DFT results

Al5Zn in #65 by DFT (r2SCAN) → shear modulus G 44.3 GPa, E 114 GPa, negative ratio of transverse to axial strain 0.29, density ρ 3.52 g/cm³, bulk modulus 90.9 GPa, universal elastic anisotropy (AU) 0.02
Rb6Au2BrCl3 in C2/m by r²SCAN+rVV10 → electron effective mass m* 0.73 mₑ